DFT results

single Rh adatom on the Cu(111) surface by DFT-PBEsol (remark: the same calculation in r2SCAN+rVV10 missed its lab check on metal adatoms; functionals disagree on its spin) => adsorption energy referenced to the isolated gas-phase atom (negative if bound) -4.182 eV